formula	system	method	remark	result
reconstructed, initially unterminated m-HfO2(001) with 2 Br substituting for each O (0.9 per nm²)	recoil ejection of Hf from the surface, kick along the outward normal to the Hf atom, which has 5 Hf-O and 1 Hf-Br bonds to the surface and lies 1.92 Å below the highest atom, 1.06 nm² cell at 0 K, one trajectory after a recoil of 14.96 eV, the departing fragment being the kicked atoms with any ligands that hung on them, less any that have broken away	r2SCAN molecular dynamics	may be off, as the trajectory didn't conserve energy well	KE_⊥ of the departing fragment at 132.54 fs 1.69 eV; KE_⊥ of the departing fragment at 175.61 fs 0.94 eV; KE_⊥ of the departing fragment at 230.59 fs 0.82 eV; KE_⊥ of the departing fragment at 283.27 fs 0.87 eV; KE_⊥ of the departing fragment at 346.27 fs 0.52 eV
pristine Al(111) after an uptake of 21.8 F atoms nm⁻²	recoil ejection of AlF from the surface, AlF kicked as a unit along the outward surface normal, shared ligands included, 3 Al-Al, 5 Al-F and 1 F-Al surface bonds, Al 1.01 Å below the topmost atom, 0.83 nm² supercell, T = 0 K, one 12.74 eV recoil trajectory, fragment taken as the kicked atoms with whatever ligands clung to them, less any lost	r2SCAN molecular dynamics	-	KE_⊥ of the departing fragment at 7.55 fs 10.34 eV; KE_⊥ of the departing fragment at 16.08 fs 7.33 eV; KE_⊥ of the departing fragment at 25.89 fs 5.41 eV; KE_⊥ of the departing fragment at 37.77 fs 3.55 eV; KE_⊥ of the departing fragment at 51.24 fs 2.22 eV; KE_⊥ of the departing fragment at 67.04 fs 2.37 eV
Si(100)-(2×1), with one H on each dimer atom, then modified (added HCl: 2.5 per nm²)	recoil ejection of Cl from the surface, kick along the outward normal to the Cl atom, which has 1 Cl-Si bond to the surface and is outermost, 1.18 nm² cell at 0 K, one trajectory after a recoil of 4.792 eV, the departing fragment being the kicked atoms with any ligands that hung on them, less any that have broken away	r2SCAN molecular dynamics	-	KE_⊥ of the departing fragment at 10.2 fs 4.23 eV; KE_⊥ of the departing fragment at 22.09 fs 3.03 eV; KE_⊥ of the departing fragment at 35.26 fs 1.82 eV; KE_⊥ of the departing fragment at 57.26 fs 0.46 eV; KE_⊥ of the departing fragment at 118.86 fs 0.17 eV; KE_⊥ of the departing fragment at 190.52 fs 0.40 eV
fluorinated α-Al2O3(0001), with 5.1 terminal F and 5.1 bridging F per nm²	recoil ejection of AlF from the surface, kick along the outward normal to the group AlF as a whole with ligands that it shared with its neighbours, which has 5 Al-O and 2 F-Al bonds to the surface and whose Al lies 3.24 Å below the highest atom, 1.37 nm² cell at 0 K, one trajectory after a recoil of 33.07 eV, the departing fragment being the kicked atoms with any ligands that hung on them, less any that have broken away	r2SCAN molecular dynamics	-	KE_⊥ of the departing fragment at 4.61 fs 30.45 eV; KE_⊥ of the departing fragment at 9.43 fs 26.65 eV; KE_⊥ of the departing fragment at 13.72 fs 23.51 eV; KE_⊥ of the departing fragment at 19.09 fs 20.14 eV; KE_⊥ of the departing fragment at 24.79 fs 17.70 eV; KE_⊥ of the departing fragment at 31.21 fs 15.16 eV